Simulation summary

We ran hybrid DFT (HSE06) on ThOSe (100) (No. 129) (6.0 Å thick layer) and found that its E<sub>vac</sub> − E<sub>VBM</sub> is 5.2 eV.
We ran DFT-PBEsol on a neutral cobalt-site vacancy in CoPt<sub>2</sub>NiAl<sub>4</sub> (No. 38) (+1.5% biaxial strain in the (001) plane of the ordered structure, 32-atom supercell) and found that its mean radial shift ⟨Δr⟩ of the defect's first neighbours (negative if inward) is -0.002 Å and its maximum host-atom displacement is 0.052 Å.